{"formula": "m-HfO2(-111) surface with mixed hydroxylation, 2.3 bridging and 2.3 terminal OH per nm²", "case": "reaction O-H* + Si(nPr)Cl3 → O-Si(nPr)Cl2* + HCl (first ligand exchange), 1.31 nm² cell", "xc": "r2SCAN+rVV10", "remark": "that state lies past the path's highest saddle", "zero-point correction to the adsorption energy before reaction [eV]": 0.04}
{"formula": "low quartz (SiO2)", "case": "P-vacancy pair (PSi–VO), in its lowest form at each charge", "xc": "r²SCAN", "remark": "not checked against measurements", "relaxation volume (charge 0) [Å³]": -6.7}